B3LYP-D4/C-PCM run on SiF3-NHSiH3 cluster (model of Si3N4) at the intermediate of aqueous Si-N bond cleavage by the OH⁻ anion, no further explicit waters, etchant at 1 mol/L, associative path; at this point: adduct finished: Si–N distance to the leaving group = 1.728 Å, Si-O bond length (entering group) = 1.678 Å, angle between the newly formed bond and the leaving-group bond = 125 deg
B3LYP-D4/C-PCM run on TS2 for cleavage of the Si–N bond of Si(NH2)3–NH2 (silicon nitride cluster model) by aqueous HF, 1 further explicit water, etchant at 1 mol/L, associative path; at this point: Si-N breaks finished: Si–N distance to the leaving group = 2.698 Å, unsigned wavenumber of the imaginary mode = 138 cm⁻¹
B3LYP-D4/C-PCM run on third transition state in the aqueous cleavage of the Si-N bond of SiF2-NH in the ring SiF2NH(SiH2NH) (a cluster model of silicon nitride) by H3PO4, 3 further explicit waters, etchant at 1 mol/L, associative path; at this point: H transfer finished: Si–N distance to the leaving group = 2.105 Å, unsigned wavenumber of the imaginary mode = 830 cm⁻¹
B3LYP-D4/C-PCM run on first transition state for Si–N bond cleavage in SiF3-NHBH2 (SiBN cluster model) by H3PO4 in water, 3 further explicit waters, etchant at 1 mol/L, associative path; at this point: Si-O forms finished: Si–N distance to the leaving group = 1.707 Å, unsigned wavenumber of the imaginary mode = 102 cm⁻¹, bond-forming Si–O distance = 2.304 Å, angle of the bond being formed to the leaving-group bond = 83 deg
B3LYP-D4/C-PCM run on second transition state in the aqueous cleavage of the Si-N bond of Si(OSiH3)2(NH2)-NHSiH3 (a cluster model of silicon oxynitride) by HF2⁻ with NH4⁺, 3 further explicit waters, etchant at 1 mol/L, its parts already together, associative path; at this point: Si-F forms finished: Si–N distance to the leaving group = 1.742 Å, unsigned wavenumber of the imaginary mode = 75 cm⁻¹, bond-forming Si–F distance = 2.482 Å, angle of the bond being formed to the leaving-group bond = 174 deg
B3LYP-D4/C-PCM run on the third transition state in the aqueous cleavage of the Si-N bond of Si(NHSiH3)F2-NHSiH3 (a cluster model of silicon nitride) by HF, 3 further explicit waters, etchant at 1 mol/L, associative path; at this point: Si-O forms finished: Si–N distance to the leaving group = 1.921 Å, unsigned wavenumber of the imaginary mode = 80 cm⁻¹, bond-forming Si–O distance = 2.773 Å, angle of the bond being formed to the leaving-group bond = 70 deg
B3LYP-D4/C-PCM run on TS2 of the aqueous Si(NHSiH3)2F-NHSiH3 + H2O reaction assisted by H3PO4 (Si–N cleavage, cluster model of SiN_x), 3 further explicit waters, etchant at 1 mol/L, associative path; at this point: H transfer finished: Si–N distance to the leaving group = 1.802 Å, unsigned wavenumber of the imaginary mode = 537 cm⁻¹
B3LYP-D4/C-PCM run on first intermediate of aqueous Si-N bond scission by acid hydrolysis with H3O⁺ in SiF3-N(SiH3)2, a cluster representing silicon nitride, 6 further explicit waters, etchant at 1 mol/L, associative path; at this point: adduct finished: Si–N distance to the leaving group = 1.726 Å, Si-O bond length (entering group) = 1.724 Å, angle between the newly formed bond and the leaving-group bond = 123 deg
B3LYP-D4/C-PCM run on first transition state in the aqueous cleavage of the Si-N bond of Si(CH3)2(NH2)-NHSiH3 (a cluster model of SiCN) by HF with HCl, 3 further explicit waters, etchant at 1 mol/L, its parts already together, associative path; at this point: Si-F forms and 3 H transfers finished: Si–N distance to the leaving group = 1.743 Å, unsigned wavenumber of the imaginary mode = 172 cm⁻¹, bond-forming Si–F distance = 2.330 Å, angle of the bond being formed to the leaving-group bond = 79 deg
B3LYP-D4/C-PCM run on transition state no. 3 for aqueous Si-N bond cleavage of the SiCN cluster model SiF3-N(CH3)2 by HF with a H3O⁺ ion, 3 further explicit waters, etchant at 1 mol/L, its parts already together, associative path; at this point: Si-N breaks and H transfer finished: Si–N distance to the leaving group = 2.702 Å, unsigned wavenumber of the imaginary mode = 156 cm⁻¹
B3LYP-D4/C-PCM run on third transition state in the aqueous cleavage of the Si-N bond of Si(NH2)2(OH)-NH2 (a cluster model of silicon nitride) by OH⁻ with N(CH3)4⁺, 3 further explicit waters, etchant at 1 mol/L, its parts already together, associative path; at this point: Si-N breaks and H transfer finished: Si–N distance to the leaving group = 2.207 Å, unsigned wavenumber of the imaginary mode = 504 cm⁻¹
B3LYP-D4/C-PCM run on first transition state for Si-N bond cleavage in the silicon nitride cluster model Si(OH)3-NHSiH3 by HF in water, 6 further explicit waters, etchant at 1 mol/L, associative path; at this point: Si-F forms finished: Si–N distance to the leaving group = 1.862 Å, unsigned wavenumber of the imaginary mode = 165 cm⁻¹, bond-forming Si–F distance = 2.393 Å, angle of the bond being formed to the leaving-group bond = 178 deg
B3LYP-D4/C-PCM run on the second intermediate in the aqueous cleavage of the Si-N bond of SiF3-NHSiH3 (a cluster model of silicon nitride) by OH⁻, 4 further explicit waters, etchant at 1 mol/L, associative path; at this point: adduct finished: Si–N distance to the leaving group = 1.968 Å, Si-O bond length (entering group) = 1.617 Å, angle between the newly formed bond and the leaving-group bond = 94 deg
B3LYP-D4/C-PCM run on IM2 along the aqueous-phase pathway for Si–N bond breaking by the H2PO4⁻ anion in the Si(NH2)(OH)2-NHSiH3 cluster model of silicon nitride, 3 further explicit waters, etchant at 1 mol/L, associative path; at this point: adduct finished: Si–N distance to the leaving group = 1.979 Å